Crystal & Symmetry & Case & Functional & Remark & Result \\
\hline
SnSi5C6 & P3m1 & - & DFT (PBEsol) & - & reciprocal of the direction-averaged inverse hole effective mass 0.612 m_e \\
ZrK2O3 & Pnma & [001]–[010] shear strain: +4.5% & DFT-LDA & - & reciprocal of the direction-averaged inverse hole effective mass 2.443 m_e \\
GaRbH4 & I-4m2 & [001]–[110] shear strain: +1.5% & DFT-LDA & - & reciprocal of the direction-averaged inverse hole effective mass 0.860 m_e; ΔE vs. the undeformed cell 0.019 meV atom⁻¹; shear stress component 0.029 GPa \\
BAlN2 & P-4m2 & -1% biaxial strain in the (001) plane & PBE+D3(BJ) & doubtful & reciprocal of the direction-averaged inverse hole effective mass 0.725 m_e \\